Task: estimate the DFT-PBEsol result for IrCoNi4Al6 [I4mm].
Answer: cell volume per atom 12.0 Å3/atom